| Compound | Symmetry | System | Functional | Result |
|---|---|---|---|---|
| YPd2Si | P63/mmc | (11-20) surface, 10.6 Å film | r2SCAN+D3(BJ)-ATM | density of states N(E) averaged over approximately E$_{F}$ ± 0.2 eV 0.544 states/eV per atom |
| monoclinic Nb$_{4}$W$_{3}$Mo$_{4}$(110) surface | No. 12 | 13.3 Å slab | DFT (LDA) | electron work function 4.17 eV |